* tetragonal Zn<sub>2</sub>CdMgS<sub>4</sub> (I-42m): DD-r2SCANH with spin-orbit coupling energy by which the lowest direct gap exceeds the band gap with the DD-r2SCANH functional 0.00 eV
* hexagonal NbTlS<sub>2</sub> (P-6m2): r2SCAN, from the optical spectrum Drude plasma energy ħω_p 2.06 eV